MnSiN2 [No. 122], temperature: 300 | r2SCAN (remark: without scattering by spins) | phonon thermal conductivity κ_ph in the direction where it is highest, from the Boltzmann equation with r2SCAN at room temperature: 62.57 W/m·K | lattice contribution to the thermal conductivity at room temperature (directional average, single isotope per element, r2SCAN + BTE): 58.34 W/m·K | lattice thermal conductivity along the a axis at room temperature from the Boltzmann transport equation with r2SCAN: 56.05 W/m·K | BTE-calculated b-direction phonon thermal conductivity κ_ph at room temperature in r2SCAN: 56.05 W/m·K | κ_L,c(300 K) from DFT (r2SCAN) + phonon BTE: 62.57 W/m·K
GaSiCN [P3m1], temperature: 300 | r2SCAN | phonon thermal conductivity κ_ph in the direction where it is highest, from the Boltzmann equation with r2SCAN at room temperature: 212.86 W/m·K | lattice contribution to the thermal conductivity at room temperature (directional average, single isotope per element, r2SCAN + BTE): 216.38 W/m·K | τ_4ph⁻¹/τ_tot⁻¹ for heat-carrying modes (r2SCAN-BTE, T = 300 K): 2.3 % | Λ at κ_cum/κ_L = 0.5 (r2SCAN phonon BTE, 300 K): 828.7 nm | lattice thermal conductivity along the a axis at room temperature from the Boltzmann transport equation with r2SCAN: 212.86 W/m·K | BTE-calculated b-direction phonon thermal conductivity κ_ph at room temperature in r2SCAN: 212.86 W/m·K
RbLaSiO4 [P212121], temperature: 300 | r2SCAN | phonon thermal conductivity κ_ph in the direction where it is highest, from the Boltzmann equation with r2SCAN at room temperature: 2.34 W/m·K | lattice contribution to the thermal conductivity at room temperature (directional average, single isotope per element, r2SCAN + BTE): 2.09 W/m·K | τ_4ph⁻¹/τ_tot⁻¹ for heat-carrying modes (r2SCAN-BTE, T = 300 K): 6.0 % | Λ at κ_cum/κ_L = 0.5 (r2SCAN phonon BTE, 300 K): 17.3 nm | lattice thermal conductivity along the a axis at room temperature from the Boltzmann transport equation with r2SCAN: 2.01 W/m·K | BTE-calculated b-direction phonon thermal conductivity κ_ph at room temperature in r2SCAN: 2.34 W/m·K
chalcopyrite BeSnP2, temperature: 300 | r2SCAN | phonon thermal conductivity κ_ph in the direction where it is highest, from the Boltzmann equation with r2SCAN at room temperature: 36.96 W/m·K | lattice contribution to the thermal conductivity at room temperature (directional average, single isotope per element, r2SCAN + BTE): 42.26 W/m·K | τ_4ph⁻¹/τ_tot⁻¹ for heat-carrying modes (r2SCAN-BTE, T = 300 K): 6.6 % | Λ at κ_cum/κ_L = 0.5 (r2SCAN phonon BTE, 300 K): 437.7 nm | lattice thermal conductivity along the a axis at room temperature from the Boltzmann transport equation with r2SCAN: 36.96 W/m·K | BTE-calculated b-direction phonon thermal conductivity κ_ph at room temperature in r2SCAN: 36.96 W/m·K